Simulation summary

compound  system  method  remark  ²⁹Si isotropic hyperfine coupling constant [MHz]  ²⁹Si anisotropic hyperfine parameter b (with A∥ = a + 2b) [MHz]
silicon (Si)  B–Al defect pair (B(Si)–Al(Si)), charge -1, spin 1/2, about C3v symmetry, nucleus: Si with 4 Si at 2.36 to 2.40 Å, 3.61 Å from the atom with the most spin, mean of 3 alike  HSE06  probably depends on the cell's size; the isotropic part lacks core polarization  -21.7  -6.86